We ran DD-PBE0 on HSE06 geometries on the Al$_{\mathrm{Si}}$ defect in alpha-quartz silica (charge +1, spin 1, about C2 symmetry, nucleus: Si with 4 O at 1.60 to 1.63 Å, 3.87 Å from the atom with the most spin, mean of 2 alike) (remark: HSE06, which gave the structure, may spread the hole too far) and found that its atomic spin population (Voronoi partitioning) is 0.000 electrons.
We ran LAK on r2SCAN geometries on a Zn atom (bonded to 4 O at 1.93 to 2.05 Å) in InGaZnO$_4$ in a low-density amorphous state at 5.53 g/cm³ (defect-free, quenched sample 5) (remark: such values missed their lab check; a learned potential made the glass) and found that its ⁶⁷Zn quadrupole coupling constant (C_Q) is 19.7 MHz.
When the reaction BHF* → BH* + F* on Mo(321) is calculated with rev-vdW-DF2 (remark: this method missed its lab check), the reaction barrier measured from the adsorbed reactant is 0.33 eV.